Q: What does DFT-HSE06 give for Mg₃Ni₂Rh in P4/mmm?
A: The enthalpy of formation is -0.34 eV atom⁻¹.

Q: What does SevenNet-l3i5+D3(BJ) (machine-learned potential) give for BiGaO3 in Pmc21?
A: The enthalpy of formation is -1.60 eV atom⁻¹.

Task: estimate the MACE-MPA-0 (machine-learned potential) result for Pd2P4S5O7 in P1.
Answer: enthalpy of formation -1.17 eV atom⁻¹

Task: estimate the MS2 result for Ge3Sn5 in P-43m (remark: doubtful: it includes the strain energy of another functional's geometry).
Answer: enthalpy of formation 0.04 eV atom⁻¹

Task: estimate the DFT (LDA) result for Al₃NiIr₂Ti₃ in P6̄2m.
Answer: enthalpy of formation -0.82 eV atom⁻¹

Task: estimate the RPA@r2SCAN result for InSc₂YN₄ in Pmmm.
Answer: enthalpy of formation -1.44 eV atom⁻¹

Q: What does DFT-r2SCAN give for Ag₂O₃ in Fdd2 (remark: doubtful: two programs disagree under PBEsol)?
A: The enthalpy of formation is -0.05 eV atom⁻¹.
When it is measured, the formation enthalpy is 33.9 kJ/mol (298 K).

Task: estimate the DFT-r2SCAN result for GeNb2SiSb2 in P-4m2.
Answer: enthalpy of formation -0.41 eV atom⁻¹

Task: estimate the TM result for InCaN in P4/nmm.
Answer: enthalpy of formation -0.59 eV atom⁻¹

Task: estimate the TM result for TiTaNi2Si2 in Amm2.
Answer: enthalpy of formation -0.46 eV atom⁻¹

Q: What does SCAN+rVV10 give for V₂TiWC₄ in Pmm2 (remark: doubtful: it includes the strain energy of another functional's geometry)?
A: The enthalpy of formation is -0.15 eV atom⁻¹.

Q: What does DFT (LDA) give for Na₂SICl₃Br₂ in Fmm2 (remark: doubtful: it relaxed to a cell whose proportions differ from the given one's by over 8%)?
A: The enthalpy of formation is -0.99 eV atom⁻¹.

Q: What does PBEsol+D3(BJ) give for ordered Cs₀.₅Rb₀.₅MgSb in P4mm (remark: doubtful: it includes the strain energy of another functional's geometry)?
A: The enthalpy of formation is -0.59 eV atom⁻¹.

Q: What does DFT-PBEsol give for AgCaPO₄ in I4̄?
A: The enthalpy of formation is -2.16 eV atom⁻¹.

Q: What does DFT-PBEsol give for ordered Cd₀.₈Mg₀.₂Se in I4̄m2?
A: The enthalpy of formation is -0.70 eV atom⁻¹.

Q: What does DFT-PBEsol give for ordered InP₀.₇₅Sb₀.₂₅ in R3m?
A: The enthalpy of formation is -0.13 eV atom⁻¹.

Q: What does DFT-HSE06 give for BaAuAl2Ge in I4mm?
A: The enthalpy of formation is -0.58 eV atom⁻¹.

Task: estimate the DFT-HSE06 result for MgY3S in Pm-3m.
Answer: enthalpy of formation -0.86 eV atom⁻¹

Q: What does DFT-r2SCAN give for SnAgAuPd₂ in P3m1?
A: The enthalpy of formation is -0.20 eV atom⁻¹.

Q: What does SCAN give for PdSrSb in P6̄m2?
A: The enthalpy of formation is -1.04 eV atom⁻¹.

Q: What does BLYP give for Cu₂AuNi in R3m?
A: The enthalpy of formation is 0.14 eV atom⁻¹.

Q: What does DFT-r2SCAN give for ordered Ga₀.₇₅Al₀.₂₅N in Pmm2?
A: The enthalpy of formation is -0.89 eV atom⁻¹.

Q: What does DFT (LDA) give for Sc₃Br₂ClI₆ in Cm (remark: doubtful: it includes the strain energy of another functional's geometry)?
A: The enthalpy of formation is -1.56 eV atom⁻¹.

Q: What does DFT (LDA) give for AuZr₂B₂ in Cmmm (remark: doubtful: it includes the strain energy of another functional's geometry)?
A: The enthalpy of formation is -0.81 eV atom⁻¹.

Q: What does WC give for Hf2MoSb in P4/mmm (remark: doubtful: it includes the strain energy of another functional's geometry)?
A: The enthalpy of formation is -0.30 eV atom⁻¹.

Task: estimate the DFT (LDA) result for CsRb2K2H5 in C2/m.
Answer: enthalpy of formation -0.16 eV atom⁻¹

Q: What does MACE-MPA-0 (machine-learned potential) give for InHg₂CuTe₄ in Cm?
A: The enthalpy of formation is -0.23 eV atom⁻¹.

Task: estimate the r2SCAN+SOC result for ZrCdN₂ in R3̄m.
Answer: enthalpy of formation -0.91 eV atom⁻¹

Q: What does MS-PBEl give for Ga₃RuMg₂ in R3̄m?
A: The enthalpy of formation is -0.35 eV atom⁻¹.

Q: What does DFT (LDA) give for PbMn₃ in P4mm?
A: The enthalpy of formation is 0.61 eV atom⁻¹.

Task: estimate the optB88-vdW result for SrZn2F6 in P-31m (remark: doubtful: it includes the strain energy of another functional's geometry).
Answer: enthalpy of formation -3.03 eV atom⁻¹

Task: estimate the DFT-HSE06 result for ordered TiTa₀.₅Nb₁.₅ in Cmmm.
Answer: enthalpy of formation 0.10 eV atom⁻¹